DFT results

- gaseous TaF4Cl: PBE0-D3(BJ) d_min(Ta-F), central atom to ligand 1.840 angstrom, longest tantalum-fluorine distance from centre to ligand 1.872 angstrom, r(Ta-Cl) between the central atom and the ligand 2.261 angstrom, IAO charge on the central Ta 2.07 e, Q_Bader of the central Ta 3.12 e
- gaseous TaF5(SMe2), name: (dimethyl sulfide)pentafluorotantalum: ωB97X-D3(BJ) length of the shortest bond between central Ta and ligand F 1.859 angstrom, maximum centre-to-ligand Ta–F distance 1.898 angstrom, r(Ta-S) 2.675 angstrom, minimum F-Ta-F angle 89 deg, maximum F-Ta-F angle 165 deg, smallest ∠(F–Ta–S) 81 deg
- gaseous TaF5(NHMe2)⁻, doublet, anion of: (dimethylamine)pentafluorotantalum: ωB97X-D3(BJ) length of the shortest bond between central Ta and ligand F 1.937 angstrom, maximum centre-to-ligand Ta–F distance 2.015 angstrom, r(Ta-N) 2.340 angstrom, minimum F-Ta-F angle 89 deg, maximum F-Ta-F angle 177 deg, smallest ∠(F–Ta–N) 79 deg
- gaseous TaF4(NHtBu): PBE0-D3(BJ) d_min(Ta-F), central atom to ligand 1.865 angstrom, longest tantalum-fluorine distance from centre to ligand 1.880 angstrom, r(Ta-N) between the central atom and the ligand 1.932 angstrom, IAO charge on the central Ta 2.10 e, Q_Bader of the central Ta 3.12 e